First-principles data

1. Ni2VSn (I4/mmm, no. 139): r2SCAN formation energy per atom -0.08 eV atom⁻¹
2. InGaN2 (210) surface (Pna2_1, no. 33): r²SCAN+rVV10 surface energy γ 1.89 J/m^2
3. Ta9Nb7C12N6 (P-31m, no. 162): r2SCAN volume 11.4 A^3/atom
4. LiGdGeSiN4 (101) surface (I-4, no. 82): r2SCAN (remark: may be polar) surface energy γ 1.80 J/m^2
5. Ta3WSe8 (Cm), compare: mixture: RPBE RPBE equilibrium volume 29.76 A^3/atom, E_form (GGA-RPBE) -0.701 eV atom⁻¹, largest magnetic moment on any atom in GGA-RPBE 0.21 μB
6. Pt4Cu2ZnAl (P4/mmm), (001) surface: r2SCAN vacuum work function 4.38 eV
7. MgScHf2N4 (I-4m2, no. 119): r2SCAN volume 11.2 A^3/atom
8. Ba2WO3F4 (110) surface (Cc, no. 9): r²SCAN+rVV10 surface energy γ 0.61 J/m^2
9. Sr5Al5Ge (P-6m2, no. 187): r²SCAN+rVV10 compression modulus 40 GPa
10. NiTi(BO3)2 (R-3, no. 148): r²SCANh largest local moment 1.72 μB, saturation magnetization 0.00 T, energy change from FM to the most stable non-FM ordering -2 meV per magnetic atom
11. SbB4As3O16 (P-4, no. 81): r2SCAN ρ_calc 3.78 g/cm3, signed distance to the hull of all other phases (positive above) 49 meV atom⁻¹
12. Pb2Sc6N3S2 (R-3m): r2SCAN calculated E_gap 0.00 eV